DFT results

compound & space group & system & functional & remark & result & experiment \\
\hline
Ca2UP2O10 & C2/m & - & hybrid DFT (HSE06) & - & E$_{form}$ -2.9 eV per atom & - \\
CrB-type ScSi & - & +2% biaxial strain in the (100) plane & WC & - & DOS near E$_F$ (about ±0.2 eV) 0.565 states/eV per atom; mean Fermi speed 4.065 10⁵ m/s; E$_{strain}$ 9.695 meV atom⁻¹; average in-plane stress (σ$_{xx}$ + σ$_{yy}$)/2 (tensile > 0) 4.078 GPa & - \\
Ag$_5$SbO$_4$S & P4/nmm, tetragonal & - & DFT (r2SCAN) & - & cell volume per atom 17 Å^3/atom & - \\
WReS2Se2 & P3m1 & - & r2SCAN+D3(BJ) & - & E$_{form}$ -0.5 eV per atom & - \\
Zr4LiC2Bi & P-6m2 & - & DFT (r2SCAN) & - & DOS near E$_F$ (about ±0.2 eV) 0.543 states/eV per atom & - \\
NaLaZr$_2$O$_6$ & R3, rhombohedral & on the lattice of NaLaTi2O6 & DFT-PBEsol & - & ⟨d$_{NN}$⟩ 2.025 Å; mean bond length between the Zr site and its 6 nearest neighbours 2.010 Å & - \\
In$_5$BAlP$_7$ & R3m, rhombohedral & - & PET-MAD-S 1.6 (machine-learned potential) & without LO-TO splitting & highest optical phonon frequency at Γ 707 1/cm & - \\
CoPtNi$_5$ & R3m, rhombohedral & - & DFT (r2SCAN) & - & total magnetic moment per atom 0.9 μB per atom & - \\
LiAgAl2Sn2Se8 & Imm2 & +0.5% uniaxial strain along [001] & HSE12s & - & strong-absorption onset (α = 10 μm⁻¹) 2.811 eV; reflectivity at 589 nm 24.19 %; index of refraction at 589 nm 2.879; 589 nm extinction coefficient 0.379; index of refraction at 193 nm 2.283; 193 nm extinction coefficient 2.393 & - \\
C7H3F2As & P21/m & - & G0W0+BSE & - & binding energy E$_b$ of the lowest-energy direct exciton 1.641 eV; photon energy of the first optically allowed exciton resonance 3.384 eV; refractive index at 589 nm including excitonic effects 1.885 & - \\
Ir$_7$Ni$_5$ & Pmm2, orthorhombic & - & HSE12s & - & calculated E$_{gap}$ 0.0 eV & - \\
Hf$_3$Si & I-4, tetragonal & - & DFT (r2SCAN) & - & volumetric mass density 11.79 g cm⁻³; ⟨d$_{NN}$⟩ 2.727 Å; unit-cell edge length a 10.86 Å; lattice parameter c 5.381 Å; mean radius of the first coordination shell around the hafnium site 3.090 Å & - \\
NaSbTe$_2$ & C2/c, monoclinic & - & DFT-PBEsol & - & B$_0$ 21 GPa & - \\
V$_3$Mo$_3$Sn$_2$ & R-3, rhombohedral & - & DFT (r2SCAN) & - & cell volume per atom 16 Å^3/atom & - \\
Zn$_2$HgSe$_2$Te & Cm, monoclinic & - & LDA+U & - & cell volume per atom 25 Å^3/atom & - \\
MgY & Pm-3m, cubic & on the lattice of MgLa & hybrid DFT (HSE06) & - & elastic constant C$_{44}$ 35.27 GPa; polycrystalline longitudinal sound velocity 4.311 km/s; v$_t$ (polycrystal) 2.690 km/s; Debye temperature from elastic wave velocities 278.6 K & unstrained MgY (Pm-3m): C44 39 GPa \\
Ti$_5$TaPt$_6$ & Cmmm, orthorhombic & - & PET-OMat-S (machine-learned potential) & - & cell volume per atom 16 Å^3/atom & - \\
Sn$_2$PbSi$_5$ & Cmm2, orthorhombic & - & DFT (r2SCAN) & - & cell volume per atom 26 Å^3/atom & - \\
TaIr8 & I4/mmm & - & MACE-MPA-0 (machine-learned potential) & - & Hill-averaged shear modulus G$_H$ 201.7 GPa; VRH Young's modulus 515.2 GPa; elastic constant C$_{11}$ 670.3 GPa; elastic constant C$_{12}$ 206.4 GPa; elastic constant C$_{13}$ 278.7 GPa; elastic constant C$_{33}$ 598.6 GPa & - \\
Pb$_3$GeSe$_4$ & I4/mmm, tetragonal & on the lattice of Pb3SnSe4 & hybrid DFT (HSE06) & - & strong-absorption onset (α = 10 μm⁻¹) 1.542 eV; reflectivity at 589 nm 52.50 %; index of refraction at 589 nm 5.681; 589 nm extinction coefficient 1.789; index of refraction at 193 nm 0.735; 193 nm extinction coefficient 1.457 & - \\
CaRhS$_3$ & Cmcm, orthorhombic & - & DFT (r2SCAN) & - & cell volume per atom 18 Å^3/atom & - \\
Cr$_4$Fe$_2$AlGa & Pmmn, orthorhombic & -2% biaxial strain in the (010) plane & DFT (LDA) & - & DOS near E$_F$ (about ±0.4 eV) 0.821 states/eV per atom & - \\
GeSiO$_4$ & I4$_1$md, tetragonal & +3% biaxial strain in the (001) plane, other dimensions held & DFT (r2SCAN) & without LO-TO splitting & highest optical phonon frequency at Γ 843 1/cm & - \\
Tl$_2$MnF$_6$ & P-3m1, trigonal & - & CHGNet 0.3.0 (machine-learned potential) & - & cell volume per atom 17 Å^3/atom & - \\